Computed values

Li2PbUO6 (space group R3)
functional: r²SCAN
average Bader volume of Li: 3.2 Å³
average Bader volume of Pb: 13.8 Å³
average Bader volume of U: 14.2 Å³
average Bader volume of O: 14.5 Å³

KFeAlH6 (space group P312)
functional: r²SCAN
shear modulus: 25.1 GPa
Young's modulus (Y): 64.2 GPa
Poisson ratio (ν): 0.28
mass per unit volume: 2.28 g/cm^3
B: 45.3 GPa
elastic anisotropy (universal index): 2.7

La3SnO (space group Imm2)
functional: r²SCAN+rVV10
Sn-site Vzz: -7.57 ×10²¹ V/m²
ηQ(Sn): 0.19
O-site Vzz: 1.91 ×10²¹ V/m²
ηQ(O): 0.12
O quadrupolar coupling magnitude: 1.18 MHz
position of the highest-frequency peak in the oxygen NQR spectrum: 0.353 MHz

MgZr5Zn4 (space group P4/mmm)
functional: r²SCAN
maximum ρλ over the transport axes: 56.4 ×10⁻¹⁶ Ω m²

Pd8Zn2In (space group Immm)
functional: r²SCAN
maximum ρλ over the transport axes: 15.7 ×10⁻¹⁶ Ω m²

Sc4RhAu2Zn (space group R-3m)
functional: r²SCAN
Rh-site Vzz: 1.55 ×10²¹ V/m²
ηQ(Rh): 0.00
Zn-site Vzz: -1.51 ×10²¹ V/m²
ηQ(Zn): 0.00
Zn quadrupolar coupling magnitude: 4.45 MHz
position of the highest-frequency peak in the zinc NQR spectrum: 1.33 MHz

CrPd14Bi (space group P4/mmm)
functional: r²SCAN
magnetic moment on the chromium atom: 3.42 Bohr magnetons

V3O6(AsO4) (space group P-4m2)
functional: r²SCAN+rVV10
CBM effective mass: 6.30 mₑ

TaVFe (space group Imma)
functional: r²SCAN
elastic constant C11: 294 GPa
elastic constant C12: 114 GPa
elastic constant C13: 155 GPa
elastic constant C22: 384 GPa
elastic constant C23: 129 GPa
elastic constant C33: 307 GPa

Yb3Ir4Ge13 (space group Pm-3n)
functional: r²SCAN
density of states at the Fermi level with spin-orbit coupling: 0.97 per eV per atom

Ba2SrPuO6 (space group P2_1/c)
functional: r²SCAN+U
average QTAIM charge of Ba: 1.58 e
average QTAIM charge of Sr: 1.60 e
average QTAIM charge of Pu: 2.63 e
average QTAIM charge of O: -1.23 e

LaCoRh2B (space group P4/mmm)
functional: r²SCAN
ε2^inter(3 eV): 13
ε2^inter(5 eV): 11